First-principles data

Within r2SCAN, Pt<sub>6</sub>Ge<sub>2</sub>Si (P-6, No. 174) (-0.8% biaxial strain in the (11-20) plane) is found to have a c-axis length of 3.555 angstrom, a density ρ of 16.33 g/cm^3, a mean nearest-neighbour (NN) spacing of 2.462 angstrom, a smallest first-neighbour distance of platinum of 2.381 angstrom, a longest Pt–neighbour distance in the first coordination sphere of 2.988 angstrom and an out-of-plane strain normal to (11-20) of 1.477 %.
PdCuNaH<sub>4</sub> (I-4m2, No. 119) was studied in PET-OMAD-S (machine-learned potential), where its formation enthalpy equals 0.00 eV atom⁻¹.